First-principles data

* reaction Ir(acac)3* → Ir(CH3C(O)CC(CH3)O)(acac)2* + H* on Ir(111) precovered with 3.1 C2H5 per nm², 1.61 nm² cell, acac: acetylacetonate: rev-vdW-DF2 (remark: the barrier may be too high, as the path starts above the reactants' lowest state) stretched C-H bond length in the TS geometry (bond breaking) 1.55 angstrom, transition-state imaginary-mode wavenumber with immobile slab atoms, sign dropped 737 1/cm, net Bader charge of the adsorbate at the transition state -0.59 e, ZPE correction to the forward barrier -0.15 eV
* Zr(CH3C(CH2)CH3)Br3* -> ZrBr3* + CH3C(CH2)CH3* on D023-ZrAl3(110), Al terminated: r²SCAN+rVV10//rev-vdW-DF2 (remark: the same calculation in rev-vdW-DF2 missed its lab check; close to its periodic image, so may depend on the cell's size) forward activation barrier from the adsorbed reactant 1.23 eV
* zinc-blende gallium arsenide (F-43m, #216), Si–Te complex (Si_{As}–Te_{As}), in its lowest form at each charge: DD-r²SCAN defect relaxation volume for q = 0 11.9 Å3, minimum dE_f/dε over defect orientations for biaxial tensile strain in the (001) plane, charge state 0 -64 meV/%, max. slope of formation energy vs. (001) biaxial tensile strain across orientational variants of the defect, charge 0 -63 meV/%, strain derivative of the defect formation energy under uniaxial tension along [110], charge state 0 -31 meV/%
* monoclinic zirconium dioxide, Cl–La complex (Cl_{O}–La_{Zr}), charge -1, spin 1/2, on the O site with 3 Zr at a mean 2.09 Å, about C1 symmetry, nucleus: Cl with 2 Zr at 2.46 to 2.49 Å, 2 O at 2.60 to 2.67 Å and 1 La at 2.78 Å, part of the defect, 2.49 Å from the atom with the most spin: r²SCAN on HSE06 geometries integrated spin magnetization in the atom's Voronoi volume 0.013 electrons
* CF2 on NH2/H-terminated AlN(10-10), one NH2 per top Al and one H per top N, coverage 1.08 per nm², intact: r²SCAN+rVV10 (remark: at best metastable, as a reacted form is lower in r2SCAN+rVV10) shortest C-N bond length between adsorbate and surface 1.52 angstrom, shortest hydrogen bond donated by surface N-H groups, H···F distance 2.15 angstrom, largest change in C-F bond length on adsorption 0.129 angstrom
* In-substituted wurtzite Zn0.67Mg0.33O (cation-site fraction 4.17%) with compensating cation vacancies (cation-site fraction 2.08%), stress-free, one quasi-random Zn29Mg16In2O48 cell, single domain: r²SCAN (remark: the same calculation in r2SCAN+rVV10 missed its lab check; functionals disagree widely) d33 piezoelectric coefficient 22.9 pm/V, clamped-film piezoelectric coefficient d33,f along c 11.73 pm/V
* one bromine atom on free-standing monolayer hexagonal BN with a four-atom pore made by removing one N and its three neighbours, where it lands: r²SCAN+rVV10 (remark: bonds of the sheet break open) computed Γ-point energy gap Eg in a supercell with 68 sheet atoms 1.06 eV
* tetragonal iridium oxide (IrO2) (P42/mnm, #136), interstitial C atom, C takes a site of O and pushes that atom out, under 1 bar each of CH4 and H2, if no compound forms: r²SCAN+rVV10 on rescaled r²SCAN geometries (remark: not checked against measurements) log10 of the equilibrium concentration of dissolved C in atoms per host atom at 100 °C -59.6, log10 of the equilibrium concentration of dissolved C in atoms per host atom at 400 °C -30.6, log10 of the equilibrium concentration of dissolved C in atoms per host atom at 800 °C -16.9
* the gas-phase ligand exchange Ni(acac)2 + AlI3 → Ni(acac)I + Al(acac)I2, acac: acetylacetonate: collision theory for hard spheres 5 Å across (remark: not checked against measurements; no saddle was found, and the real rate may be far lower) log10 of an upper bound on the high-pressure-limit rate coefficient in cm³ molecule⁻¹ s⁻¹ at 100 °C -9.8, log10 of an upper bound on the high-pressure-limit rate coefficient in cm³ molecule⁻¹ s⁻¹ at 200 °C -9.7, log10 of an upper bound on the high-pressure-limit rate coefficient in cm³ molecule⁻¹ s⁻¹ at 300 °C -9.7, log10 of an upper bound on the high-pressure-limit rate coefficient in cm³ molecule⁻¹ s⁻¹ at 400 °C -9.6
* cubic indium(III) oxide, N–Ti complex (N_{O}–Ti_{In}), charge 0, on the In site with 6 O at 2.13 to 2.23 Å: r²SCAN (remark: such values missed their lab check) initial-state O 1s core-level binding energy shift relative to the pristine crystal for an atom 3.6 Å from the defect center -0.03 eV, initial-state O 1s core-level binding-energy shift relative to the perfect crystal, averaged over 2 atoms 3.7 Å from the defect center -0.08 eV, initial-state O 1s core-level binding energy shift relative to the pristine crystal for an atom 3.8 Å from the defect center -0.11 eV, initial-state O 1s core-level binding energy shift relative to the pristine crystal for an atom 4.8 Å from the defect center 0.11 eV
* zinc-blende gallium phosphide (F-43m, #216), Si–Si complex (Si_{Ga}–Si_{Ga}), charge 0, Cs symmetry, atom: the defect's Si with the shorter distance to its nearest P, with 3 P and 1 Si as neighbours: r²SCAN (remark: the structure may be metastable in r2SCAN) single-atom spring constant k_max along the stiffest direction with all other atoms clamped 16.7 eV/Å², on-site IFC (intermediate axis, other atoms fixed) 15.5 eV/Å², on-site force constant along the softest direction (all other atoms fixed) 4.11 eV/Å²
* beta-silicon nitride, Si–Ti complex (Si_{N}–Ti_{Si}), charge 0, spin 1/2, on the N site with 3 Si at a mean 1.73 Å, about Cs symmetry, nucleus: Si with 4 N at 1.71 to 1.75 Å, 3.48 Å from the atom with the most spin, mean of 2 alike: DD-PBE0 on HSE06 geometries (remark: the isotropic part lacks core polarization) Si-29 contact hyperfine constant -12.6 MHz, ²⁹Si anisotropic HFCC A_aniso (A∥ = A_iso + 2A_aniso) -0.86 MHz
* 4H-SiC (P63mc), Mg on Si's site next to Mg on Si's site, 4H polytype, charge -1, spin 3/2, on the hexagonal site of Si and the quasi-cubic site of Si, about C1 symmetry, nucleus: C with 3 Si at 1.85 to 1.87 Å and 1 Mg at 2.17 Å, 3.52 Å from the atom with the most spin: HSE isotropic ¹³C hyperfine coupling constant 15.5 MHz, dipolar part of the ¹³C hyperfine interaction, (A∥ − A_iso)/2 17.4 MHz, integrated spin magnetization in the atom's Voronoi volume 0.551 electrons, s-orbital spin population in the atom's PAW sphere 0.017 electrons, net p-electron spin within the atom's projector augmented-wave sphere 0.294 electrons
* fluorinated monoclinic HfO2(-111), with 18.3 F per nm², surface Hf atom (bonded to 4 F and 4 O; 2.2 Å below the adsorbate-free surface's top heavy atom; one of 2 alike) beside intact adsorbed TiCl4, coverage 0.76 per nm²: HSE06 ΔSCF on r²SCAN+rVV10 geometries (remark: its lab check passed, but had no case like this; the surface is metastable, as it has a lower form; partly dissociated, with a bond stretched by over 18%; a bond of the surface opens; less sure for a transition metal in a compound) EB(Hf 4f7/2) − EB(substrate Hf 4f7/2) 1.00 eV
* lattice diffusion of Al in fcc Rh: r²SCAN (remark: this method missed its lab check) total activation energy for diffusion 3.47 eV
* adsorbate-free Cu(111), surface Cu atom (bonded to 9 Cu, and to As of the adsorbate; 0.1 Å above the adsorbate-free surface's top heavy atom) beside intact adsorbed As(NMe2)3, coverage 1.14 per nm²: r²SCAN on r²SCAN+rVV10 geometries Bader charge on Cu in the ground state -0.02 e, atoms-in-molecules (AIM) charge on Cu with the core vacancy present and its charge counted 0.48 e
* isolated slab of 6 cation layers cleaved from bulk Fm-3m fluorite CeO2 parallel to (100), with 1 HF taken up on each face per 29 Å² cell: LDA on r²SCAN+rVV10 geometries (remark: not checked against measurements) E_surf (mean of both faces, relative to the crystal and free HF at 0 K) 0.52 J/m^2, energy relative to bulk cubic fluorite (Fm-3m) and free HF at 0 K 158.5 meV per cation, reaction energy per HF taken up by the bare film (negative if exothermic) -2.565 eV
* amorphous InGaZnO_x (In/Ga/Zn molar ratio 1/2/1), O atom (neighbours Ga at 1.95 Å (which has 4 O), Zn at 2.07 Å (3 O), Zn at 2.09 Å (5 O), In at 2.11 Å (4 O); 2.42 Å from the defect) at an O vacancy (charge 0; the missing O was bonded to 1 In, 1 Ga and 1 Zn; nearest metals Ga at 1.6 Å, Zn at 1.8 Å, In at 2.5 Å, Zn at 3.2 Å and Ga at 3.3 Å): r²SCAN (remark: such values missed their lab check; a learned potential made the glass) ¹⁷O quadrupolar coupling constant C_Q 1.77 MHz, quadrupolar asymmetry 0.42
* arsenic-doped diamond (Fd-3m, 3.12% of C sites substituted, 5.5×10²¹ cm⁻³), periodic array of neutral dopants, at the undoped r2SCAN lattice, no spin-orbit coupling: TASK on r²SCAN geometries (remark: not checked against measurements; the Fermi level is uncertain) Fermi level position with respect to the conduction band edge (EF − Ec) 0.630 eV
* vacancy-compensated Zr-doped Al0.75Sc0.25N in the layered hexagonal phase, kept flat, with 6.25% Zr and 2.08% vacancies per cation site, clamped to the wurtzite phase's (0001) plane at 0% biaxial strain, one quasi-random Al32Sc12Zr3N48 cell: r²SCAN (remark: the same calculation in HSE06 missed its lab check) computed band gap (counting any defect levels) 1.94 eV
* a 2-atom Zn cluster on Ru(0001), with a full layer of H in fcc hollows, unreacted with the surface: r²SCAN+rVV10 (remark: this method missed its lab check) E_upright/heaped − E_flat 0.52 eV
* Ga dangling bond with N_3 back-bonding and an added F, near the Si3N4/Al0.25Ga0.75N interface on the polar faces, 0.6 Å into the Al0.25Ga0.75N from interface 1, the metal face, (0001), of Al0.25Ga0.75N against Si3N4: HSE (remark: one site in one model; a metastable level; the glass itself may hold the carrier; a lower structure may be missing; the passivant also bonds to other atoms; the carrier is trapped on other atoms nearby; this method missed its lab check) +1/0 trap level above the Al0.25Ga0.75N valence band edge 0.95 eV
* Ta(NtBu)(NEt2)3 adsorbed on Si0.5Ge0.5(100), with OH on each dimer's Si and H on its Ge, on alternate sides of the row, coverage 0.41 per nm², intact: HSE06-D3//r²SCAN+rVV10 (remark: not checked against measurements; one random arrangement of the alloy) adsorption energy (negative if bound) -1.22 eV
* surface reaction Al(Me-amd)(CH3)2* ⟶ Al(CH3)2* + Me-amd* on an Al-terminated Ni2Al3(10-11) slab, Me-amd: N,N'-dimethylacetamidinate: rev-vdW-DF2 (remark: this method puts whole depositions too far uphill) ΔrE for separately adsorbed species -0.04 eV
* the aqueous equilibrium [Ir(H2O)6]³⁺ + C6H4N3⁻ ⇌ [Ir(C6H5N3)(OH)(H2O)4]²⁺ + H2O, ligand, in any protonation state: benzotriazole: ωB97M-V/C-PCM//B3LYP-D4 with no outer waters (remark: the same calculation in ωB97M-V/SMD missed its lab check) lg K for complex formation at 25 °C 32.6
* gaseous CoCp(CO)(py), name: carbonyl(cyclopentadienyl)(pyridine)cobalt: binary-encounter-Bethe (BEB) theory on Hartree-Fock orbitals with an ωB97M-V threshold (remark: not checked against measurements; a ground state's spin is unsure) k_ion (Maxwellian electrons, kBT = 2 eV) 1.9e-15 m³/s, k_ion (Maxwellian electrons, kBT = 3 eV) 9.2e-15 m³/s, k_ion (Maxwellian electrons, kBT = 5 eV) 4.3e-14 m³/s, k_ion (Maxwellian electrons, kBT = 10 eV) 1.9e-13 m³/s
* aqueous Cd–Te oxidation reaction between Br2 and the Cd(OH)(H2O)2–TeH molecular cluster model of CdTe, 3 further explicit waters, etchant at 1 mol/L, multistep oxidation: PBE0-D3(BJ)/SMD//B3LYP-D4 (remark: this method missed its lab check; rough, as its top isn't a saddle; the metal has fewer neighbors than in many solids, so may react far more easily than its film; the metal may hold too few waters; ωB97M-V's barriers on metals are below measured ones) largest free energy barrier at 25 °C measured from the reactants or any preceding minimum 12.9 kJ mol⁻¹, log10(k_Eyring/s⁻¹) per bond at 25 °C with 1 mol/L etchant 10.5
* hydroxylated α-Al2O3(0001), with 15.3 bridging OH per nm², reaction O-H* + Mn(EtCp)2 → O-Mn(EtCp)* + EtCpH (first ligand exchange), 1.37 nm² cell: ωB97M-V//r²SCAN+rVV10 (remark: not checked against measurements; the gas's spin state is unsure) energy of adsorption before reaction, with negative values for bound states -1.50 eV, reaction energy ΔE, separated reactants → separated products -0.83 eV, reaction energy from separated reactants to separated products, best site found -0.97 eV, reaction energy from separated reactants to adsorbed products, before desorption -1.64 eV
* SiH3SiHSiH3 adsorbed on Si-terminated TaSi2(10-12) precovered with 9.2 Cl per nm², 1.53 nm² cell: rev-vdW-DF2 (remark: the surface itself rearranges; the layer rearranges into a higher form than its reference, and a lower one may exist; the layer has a lower arrangement that the search missed; may include a further rebuilding of the surface; the layer is metastable) shortest Si-Si bond length at the adsorbate/surface interface 2.38 angstrom, d_max(Si-H) within the adsorbate 1.50 angstrom, d(Si–Si) in the adsorbate 2.35 angstrom
* amorphous gallium-zinc oxide (2:1 Ga:Zn), O atom (bonded to 2 Ga and 1 Zn at 1.83 to 1.94 Å), defect-free, quenched sample 5: r²SCAN with semicore states (remark: such values missed their lab check; a learned potential made the glass) ¹⁷O quadrupolar coupling constant C_Q 5.20 MHz
* cleavage of B-O in B(OH)F-OSi(OH)3 (cluster model for borosilicate glass) by HF2⁻/NH4⁺ in aqueous media, 3 further explicit waters, etchant at 1 mol/L, its parts already together, associative path: LC-ωPBE-D3(BJ)/SMD//B3LYP-D4 (remark: this method missed its lab check; no saddle was found, so a constrained structure stands in for it) relative Gibbs energy of TS3 (B-O scission, 25 °C, separated reactants = 0) 33.3 kJ mol⁻¹
* gaseous GeH3(NiPr2), name: (diisopropylamino)germane: binary-encounter-Bethe (BEB) theory on G0W0 levels//ωB97X-D3(BJ) (remark: not checked against measurements) electron-impact total ionization cross section (TICS) at 70 eV 24.9 Å², electron-impact total ionization cross section (TICS) at 100 eV 23.9 Å², electron-impact total ionization cross section (TICS) at 200 eV 18.6 Å², electron-impact total ionization cross section (TICS) at 500 eV 10.8 Å², electron-impact total ionization cross section (TICS) at 1000 eV 6.47 Å²